DFT results

α-quartz SiO2 (P3221), B on Si's site next to a vacancy of O, charge +1, atom: O with 1 B at 1.35 Å and 1 Si at 1.60 Å, 1.4 Å from the defect / PBEsol ΔSCF on r2SCAN geometries (remark: such values missed their lab check; an unsure alignment) / core-level O 1s binding-energy shift (relative to the perfect crystal) 0.70 eV
HfO2 film on the Ge(001) substrate, O atom (bonded to 1 Ge at 1.76 Å and 3 Hf at 2.21 to 2.60 Å; 0.9 Å into the amorphous HfO2 from the interface) in a stack / HSE06 ΔSCF (remark: atoms' shifts narrowly missed their lab check; one small model of the interface) / core-level O 1s binding-energy shift (relative to the mean line inside the amorphous HfO2) 0.56 eV